First-principles data

According to r2SCAN meta-GGA, AsNV2(11-20) (space group P63/mmc, no. 194) (6.1 Å thick film) has a calculated energy band gap of 0.00 eV.
At the HISS level, Cr12Si3Sn (space group Fm-3, no. 202) shows a calculated energy band gap of 0.00 eV.
At the GGA-PBEsol level, Ag3Cu(11-20) (space group R-3m, no. 166) (4.2 Å thick film) shows a calculated energy band gap of 0.00 eV.
According to DFT-LDA, BIn2P3(100) (space group I-4m2, no. 119) (7.5 Å thick film) has a calculated energy band gap of 0.00 eV.
At the BEEF-vdW level, Ba3Pb2Sn2Zn2 (space group Cm, no. 8) shows a calculated energy band gap of 0.00 eV.
According to HSEsol, Ir4Zn5(110) (space group I4/mmm, no. 139) (16.9 Å thick film) has a calculated energy band gap of 0.00 eV.
At the GGA-PBEsol level, a (110)-cut slab of RhTa4 (roughly 10 Å in thickness, a {310} face of the cubic parent, outermost tantalum substituted with niobium) shows a calculated energy band gap of 0.00 eV.
According to GGA-PBEsol, the (100) surface of VW4Si3 (space group I4/mcm) (9.6 Å film) has a calculated energy band gap of 0.00 eV.